DFT results

Cu$_{2}$MgSiSe$_{4}$ (I$\bar{4}$2m) / derived from AMSET without the carriers' screening of phonons (r²SCAN's bands fitted to HSE06's, with spin-orbit coupling), and from the phonons' Boltzmann equation (r²SCAN) / p-type zT_max at 600 K with κ$_{lat}$ extrapolated from 300 K: 0.341
ZnAlSbTe (Pmn2$_{1}$), temperature: 600, bands: hse06, carriers: holes, doping: 19 / derived from AMSET without the carriers' screening of phonons (r²SCAN's bands fitted to HSE06's, with spin-orbit coupling), and from the phonons' Boltzmann equation (r²SCAN+rVV10) / p-type zT_max at 600 K with κ$_{lat}$ extrapolated from 300 K: 0.134
Na$_{2}$PdO$_{2}$ (Immm) / derived from AMSET without the carriers' screening of phonons (r²SCAN's bands fitted to HSE06's, with spin-orbit coupling), and from the phonons' Boltzmann equation (r²SCAN+rVV10) / p-type zT_max at 600 K with κ$_{lat}$ extrapolated from 300 K: 0.0326
wurtzite lanthanum nitride / derived from AMSET without the carriers' screening of phonons (r²SCAN's bands fitted to HSE06's, with spin-orbit coupling), and from the phonons' Boltzmann equation (r²SCAN+rVV10) / p-type zT_max at 600 K with κ$_{lat}$ extrapolated from 300 K: 0.0366
thorium diselenide (Pnma) / derived from AMSET without the carriers' screening of phonons (r²SCAN's bands fitted to HSE06's, with spin-orbit coupling), and from the phonons' Boltzmann equation (r²SCAN+rVV10) / p-type zT_max at 600 K with κ$_{lat}$ extrapolated from 300 K: 0.408
Ga$_{2}$SnTe (I$\bar{4}$2d) / derived from AMSET without the carriers' screening of phonons (r²SCAN's bands fitted to HSE06's, with spin-orbit coupling), and from the phonons' Boltzmann equation (r²SCAN+rVV10) / p-type zT_max at 600 K with κ$_{lat}$ extrapolated from 300 K: 0.394
AgCuCdSiTe$_{4}$ (I$\bar{4}$) / derived from AMSET without the carriers' screening of phonons (r²SCAN's bands fitted to HSE06's, with spin-orbit coupling), and from the phonons' Boltzmann equation (r²SCAN+rVV10) / p-type zT_max at 600 K with κ$_{lat}$ extrapolated from 300 K: 0.83
Cd3Te2Se (Cc) / derived from AMSET without the carriers' screening of phonons (r²SCAN's bands fitted to HSE06's, with spin-orbit coupling), and from the phonons' Boltzmann equation (r²SCAN+rVV10) / p-type zT_max at 600 K with κ$_{lat}$ extrapolated from 300 K: 0.322
RbAgHfTe$_{3}$ (P2$_{1}$/m) / derived from AMSET without the carriers' screening of phonons (r²SCAN's bands fitted to HSE06's, with spin-orbit coupling), and from the phonons' Boltzmann equation (r²SCAN+rVV10) / p-type zT_max at 600 K with κ$_{lat}$ extrapolated from 300 K: 0.47
NaGaTe2 (I4/mcm, tetragonal) / derived from AMSET without the carriers' screening of phonons (r²SCAN's bands fitted to HSE06's, with spin-orbit coupling), and from the phonons' Boltzmann equation (r²SCAN+rVV10) / p-type zT_max at 600 K with κ$_{lat}$ extrapolated from 300 K: 0.73
MgZnTeS (R3m) / derived from AMSET without the carriers' screening of phonons (r²SCAN's bands fitted to HSE06's, with spin-orbit coupling), and from the phonons' Boltzmann equation (r²SCAN+rVV10) / p-type zT_max at 600 K with κ$_{lat}$ extrapolated from 300 K: 0.061
CaPb$_{3}$Te$_{4}$ (R$\bar{3}$m), temperature: 600, bands: hse06, carriers: holes, doping: 19 / derived from AMSET without the carriers' screening of phonons (r²SCAN's bands fitted to HSE06's, with spin-orbit coupling), and from the phonons' Boltzmann equation (r²SCAN+rVV10) / p-type zT_max at 600 K with κ$_{lat}$ extrapolated from 300 K: 0.248
Ca$_{3}$Ga$_{2}$P$_{4}$ (C2/c) / derived from AMSET without the carriers' screening of phonons (r²SCAN's bands fitted to HSE06's, with spin-orbit coupling), and from the phonons' Boltzmann equation (r²SCAN+rVV10) / p-type zT_max at 600 K with κ$_{lat}$ extrapolated from 300 K: 0.161
RbInTe2 (I4/mcm) / derived from AMSET without the carriers' screening of phonons (r²SCAN's bands fitted to HSE06's, with spin-orbit coupling), and from the phonons' Boltzmann equation (r²SCAN) / p-type zT_max at 600 K with κ$_{lat}$ extrapolated from 300 K: 0.519
Ba$_{3}$Sn$_{2}$P$_{4}$ (P2$_{1}$/c) / derived from AMSET without the carriers' screening of phonons (r²SCAN's bands fitted to HSE06's, with spin-orbit coupling), and from the phonons' Boltzmann equation (r²SCAN+rVV10) / p-type zT_max at 600 K with κ$_{lat}$ extrapolated from 300 K: 0.121
K$_{2}$HgSnSe$_{4}$ (I$\bar{4}$2m) / derived from AMSET without the carriers' screening of phonons (r²SCAN's bands fitted to HSE06's, with spin-orbit coupling), and from the phonons' Boltzmann equation (r²SCAN) / p-type zT_max at 600 K with κ$_{lat}$ extrapolated from 300 K: 0.45
orthorhombic zinc tin nitride (Pna2$_{1}$) / derived from AMSET without the carriers' screening of phonons (r²SCAN's bands fitted to HSE06's, with spin-orbit coupling), and from the phonons' Boltzmann equation (r²SCAN+rVV10) / p-type zT_max at 600 K with κ$_{lat}$ extrapolated from 300 K: 0.0448
ordered Bi$_{2}$Te$_{1.5}$S$_{1.5}$ (R3m) / derived from AMSET without the carriers' screening of phonons (r²SCAN's bands fitted to HSE06's, with spin-orbit coupling), and from the phonons' Boltzmann equation (r²SCAN+rVV10) / p-type zT_max at 600 K with κ$_{lat}$ extrapolated from 300 K: 0.234
antiperovskite Sr$_{3}$SbN (Pm$\bar{3}$m) / derived from AMSET without the carriers' screening of phonons (r²SCAN's bands fitted to HSE06's, with spin-orbit coupling), and from the phonons' Boltzmann equation (r²SCAN+rVV10) / p-type zT_max at 600 K with κ$_{lat}$ extrapolated from 300 K: 0.167
potassium tritelluride (Pnma) / derived from AMSET without the carriers' screening of phonons (r²SCAN's bands fitted to HSE06's, with spin-orbit coupling), and from the phonons' Boltzmann equation (r²SCAN+rVV10) / p-type zT_max at 600 K with κ$_{lat}$ extrapolated from 300 K: 0.674
CuCd2AlS4 (I-4), temperature: 600, bands: hse06, carriers: holes, doping: 19 / derived from AMSET without the carriers' screening of phonons (r²SCAN's bands fitted to HSE06's, with spin-orbit coupling), and from the phonons' Boltzmann equation (r²SCAN) / p-type zT_max at 600 K with κ$_{lat}$ extrapolated from 300 K: 0.229
Be2GeSiAs4 (I-4) / derived from AMSET without the carriers' screening of phonons (r²SCAN's bands fitted to HSE06's, with spin-orbit coupling), and from the phonons' Boltzmann equation (r²SCAN) / p-type zT_max at 600 K with κ$_{lat}$ extrapolated from 300 K: 0.091
ordered ZnTe$_{0.25}$S$_{0.75}$ (Pmn2$_{1}$) / derived from AMSET without the carriers' screening of phonons (r²SCAN's bands fitted to HSE06's, with spin-orbit coupling), and from the phonons' Boltzmann equation (r²SCAN+rVV10) / p-type zT_max at 600 K with κ$_{lat}$ extrapolated from 300 K: 0.0467
GeSi2Se6 (C2/c) / derived from AMSET without the carriers' screening of phonons (r²SCAN's bands fitted to HSE06's, with spin-orbit coupling), and from the phonons' Boltzmann equation (r²SCAN+rVV10) / p-type zT_max at 600 K with κ$_{lat}$ extrapolated from 300 K: 0.254